Simulation summary

Compound	Symmetry	Method	Enthalpy of formation [eV atom⁻¹]
Y2IrPdC	P4/mmm	r2SCAN+SOC	-0.8
Ga3Al3P2Sb4	#156	PET-MAD-S 1.6 (machine-learned potential)	-0.3